Calculated properties

Q: What does rev-vdW-DF2 give for the band of the Si-O stretch of O bonded to Hf and Si (mixed with the Hf-O stretch of O bonded to Hf and Si; one mode per cell) at the reacting site before the step O-Hf(OMe)3* + H2S → O-Hf(OMe)2(SH)* + MeOH (earlier: Hf(OMe)4 monomer binds at O-H and loses OMe as MeOH) on low-cristobalite SiO2(101) (single-silanol coverage: 4.9 nm⁻²) (1.6 nm² cell) (remark: such values missed their lab check in r2SCAN+rVV10)?
A: The harmonic vibrational wavenumber ν̃ is 1009 1/cm.

Task: estimate the r²SCAN+rVV10 result for a loss peak (mostly the C-H stretch of CH3 bonded to N; the 3rd highest in wavenumber of 3 such) in the infrared difference spectrum (after less before, reacting groups only, field normal to the surface, 20 cm-1 line width) of the step NMe2* + H* → HNMe2 (earlier: HNMe2 dissociates at a bond to H) on Ir(111) with no preadsorbed species (1.0 nm² cell) (remark: such values missed their lab check in r2SCAN+rVV10; the product may have lower forms).
Answer: harmonic vibrational wavenumber ν̃ 2826 1/cm

Task: estimate the rev-vdW-DF2 result for the band of the N-H stretch of NH bonded to three Al (one mode per cell) at the reacting site after the step N-H* + N-Hf(NH2)3* → (N)2Hf(NH2)2* + NH3 (earlier: HfCl4 binds at N-H and loses Cl as HCl, then NH3 replaces the grafted group's Cl with NH2, releasing HCl (three times)) on AlN(10-10) with all Al on-top sites singly occupied by NH2 and all N on-top sites by H (0.9 nm² cell) (remark: the product may have lower forms).
Answer: harmonic vibrational wavenumber ν̃ 3266 1/cm

Task: estimate the RPBE at r²SCAN's lattice result for a phosphorus-on-tellurium substitution in ZnTe (charge -1, Td symmetry, local vibrational mode: the highest of 2, 3-fold degenerate).
Answer: ω_harm (64-site cell, 1 k-point) 342 1/cm

Task: estimate the rev-vdW-DF2 result for the band of the antisymmetric C-H stretch of CH3 bonded to Si (4 modes per cell) at the reacting site before the step O-H* + O-SiMe2(NMe2)* → (O)2SiMe2* + HNMe2 (earlier: SiMe2(NMe2)2 binds at O-H and loses NMe2 as HNMe2) on InGaZnO4 (amorphous, surface OH: 6.9 nm⁻²) (1.2 nm² cell) (remark: such values missed their lab check in r2SCAN+rVV10; one small patch, and a learned potential made the glass).
Answer: intensity-weighted band center in the harmonic approximation 3011 1/cm

Task: estimate the RPBE at r²SCAN's lattice result for the carbon-carbon pair (C_P–C_P) in InP (charge +2, Cs symmetry, local vibrational mode: the highest of 5, mainly a stretch of C-C).
Answer: ω_harm (64-site cell, 1 k-point) 1829 1/cm

Q: What does PBEsol give for the band of the antisymmetric deformation of CH3 bonded to Mo and Si (mixed with the umbrella of CH3 bonded to Mo and Si; the lower in wavenumber of 2 such; one mode per cell) at the reacting site after the step SiMe3(NMe2) → SiMe3* + NMe2* on Mo(110) with no preadsorbed species (1.1 nm² cell) (remark: such values missed their lab check in r2SCAN+rVV10; the product may have lower forms)?
A: The harmonic vibrational wavenumber ν̃ is 1226 1/cm.

Task: estimate the HSE06 result for the tantalum-phosphorus pair (Ta_W–P_Se) in 2H-WSe2 (2H polytype, at the measured lattice, charge 0, Cs symmetry, local vibrational mode: the highest of 3).
Answer: ω_harm 383 1/cm

Q: What does RPBE give for the hydrogen-carbon pair (H_i–C_Ge) in Ge (at the measured lattice, charge 0, C3v symmetry, local vibrational mode: the highest of 4, mainly a stretch of C-H)?
A: The ω_harm (64-site cell, 1 k-point) is 2655 1/cm.

Task: estimate the PBEsol at r²SCAN's lattice result for the silicon-carbon pair (Si_Zr–C_O) in baddeleyite (ZrO2) (charge +3, at a 3-fold site of O, C1 symmetry, local vibrational mode: the 2nd highest of 3, mainly a stretch of O-C) (remark: its lab check passed, but had no case like this).
Answer: ω_harm 1096 1/cm

Task: estimate the rev-vdW-DF2 result for the band of the bend of NH bonded to two Si (one mode per cell) at the reacting site after the step N-H* + N-HfCl3* → (N)2HfCl2* + HCl (earlier: HfCl4 binds at N-H and loses Cl as HCl) on β-Si3N4(0001) with NH2 and NH coverages of 6.0 and 6.0 nm⁻² (1.5 nm² cell) (remark: such values missed their lab check in r2SCAN+rVV10; the product may have lower forms).
Answer: harmonic vibrational wavenumber ν̃ 1162 1/cm

Q: What does RPBE at r²SCAN's lattice give for O on C's site next to P on Si's site in 4H-SiC [P63mc] (4H polytype, charge +2, Cs symmetry, local vibrational mode: the only one, mostly of atoms other than the defect's P and O, in a phonon gap) (remark: its lab check passed, but had no case like this)?
A: The ω_harm is 715 1/cm.

Q: What does RPBE at r²SCAN's lattice give for the hydrogen-vacancy pair (H_i–Vac_S) in zinc-blende ZnS [F-43m] (charge +1, C2v symmetry, local vibrational mode: the 2nd highest of 3, a bend or wag of H across its bonds to Zn and Zn)?
A: The ω_harm (64-site cell, 1 k-point) is 805 1/cm.

Task: estimate the r²SCAN+rVV10 result for the band of the bend of SiH bonded to two Ge and Si (the lower in wavenumber of 2 such; one mode per cell) at the reacting site after the step SiH2* → SiH* + H* (bridging neighbouring atoms of two dimers in one row (Ge and Ge)) on 2×1 Si(001) surface (clean except at the reaction site) (2.4 nm² cell) (remark: the product may have lower forms).
Answer: harmonic vibrational wavenumber ν̃ 474 1/cm and vibrational wavenumber in the harmonic approximation with hydrogen exchanged for deuterium 342 1/cm

Q: What does r²SCAN+rVV10 give for a gain peak (mostly the S-O stretch of O bonded to S) in the infrared difference spectrum (after less before, reacting groups only, field normal to the surface, 20 cm-1 line width) of the step OH* + MeSO3H → O3SMe* + H2O on hydroxylated monoclinic HfO2(-111) slab carrying 2.3 bridging and 2.3 terminal OH groups per square nanometer (1.3 nm² cell) (remark: such values missed their lab check in r2SCAN+rVV10; the product may have lower forms)?
A: The harmonic vibrational wavenumber ν̃ is 1252 1/cm.

Q: What does rev-vdW-DF2 give for the band of the C-O stretch of O bonded to C and Ru (2 modes per cell) at the reacting site after the step W(CO)5* → W(CO)4* + CO* (earlier: W(CO)6 dissociates at its bond to CO) on bare Ru(0001) (1.0 nm² cell) (remark: such values missed their lab check in r2SCAN+rVV10; the product may have lower forms)?
A: The intensity-weighted band center in the harmonic approximation is 1490 1/cm.

Q: What does rev-vdW-DF2 give for the band of the antisymmetric Ga-N stretch of N bonded to three Ga and Hf (mixed with the symmetric Hf-N stretch of N bonded to three Ga and Hf; the highest in wavenumber of 3 such; one mode per cell) at the reacting site after the step HfCl4 → HfCl3* + Cl* on uncovered GaN(10-10) (1.0 nm² cell) (remark: the product may have lower forms)?
A: The harmonic vibrational wavenumber ν̃ is 689 1/cm.

Q: What does RPBE at r²SCAN's lattice give for the hydrogen-oxygen pair (H_i–O_As) in AlAs (charge +2, Cs symmetry, local vibrational mode: the 2nd highest of 7, a bend or wag of H across its bond to O)?
A: The ω_harm (64-site cell, 1 k-point) is 1047 1/cm.

Q: What does PBEsol give for the band of the Mo-Cl stretch of Cl bonded to Mo (one mode per cell) at the reacting site after the step MoO2Cl2 → MoO2Cl* + Cl* on Co(0001) with no preadsorbed species (0.8 nm² cell) (remark: such values missed their lab check in r2SCAN+rVV10; the product may have lower forms)?
A: The harmonic vibrational wavenumber ν̃ is 407 1/cm.

Q: What does PBEsol give for the band of the umbrella of CH3 bonded to N (mixed with the antisymmetric deformation of CH3 bonded to Si; 2 modes per cell) at the reacting site after the step SiMe3(NMe2) → SiMe3* + NMe2* on bare β-Ga2O3(010) (1.4 nm² cell) (remark: such values missed their lab check in r2SCAN+rVV10; the product may have lower forms)?
A: The intensity-weighted band center in the harmonic approximation is 1394 1/cm.

Task: estimate the r²SCAN+rVV10 result for the band of the bend of OH bonded to two Al (the 2nd highest in wavenumber of 3 such; 3 modes per cell) at the reacting site after the step Ru(chd)(CO)3 → Ru(chd)(CO)2* + CO (chd = 1,3-cyclohexadiene) on (0001)-oriented α-Al2O3 with a hydroxylated surface (15.3 bridging OH sites/nm²) (1.4 nm² cell) (remark: such values missed their lab check in r2SCAN+rVV10; the product may have lower forms; less sure, as it couples to atoms that were held).
Answer: intensity-weighted band center in the harmonic approximation 823 1/cm

Task: estimate the RPBE at r²SCAN's lattice result for the hydrogen-hydrogen pair (H_i–H_i) in rhombohedral LaAlO3 [R-3c] (charge 0, Ci symmetry, local vibrational mode: the 3rd highest of 5, mainly a rattling of the whole H2 molecule).
Answer: ω_harm 1385 1/cm

Q: What does r²SCAN+rVV10 give for the band of the bend of CH bonded to two C and Rh (mixed with the C-C stretch of CH bonded to two C and Rh; the 3rd highest in wavenumber of 6 such; 2 modes per cell) at the reacting site before the step C5H5* + H* → CpH (earlier: CpH dissociates at a bond to H) on Rh(111) with no preadsorbed species (1.0 nm² cell) (remark: such values missed their lab check in r2SCAN+rVV10)?
A: The intensity-weighted band center in the harmonic approximation is 1053 1/cm.